DFT results

| formula | system | functional | remark | result |
|---|---|---|---|---|
| one iron atom on a free-standing graphene sheet with a double-vacancy defect | at the site where it adsorbs | r2SCAN+rVV10 | this method missed its lab check | absolute out-of-plane displacement from the sheet mid-plane 0.46 Å |
| single Al atom on free-standing graphene with a divacancy whose rim is decorated with one H on each of its 4 atoms | at the transition state for crossing the sheet | r2SCAN+rVV10 | - | absolute out-of-plane displacement from the sheet mid-plane 0.75 Å; Bader charge of Al 1.85 e; Hirshfeld moment on Al 0.54 Bohr magnetons; total magnetization 1 Bohr magnetons; shortest Al-C distance 1.98 Å; ΔE_def(sheet) 3.10 eV |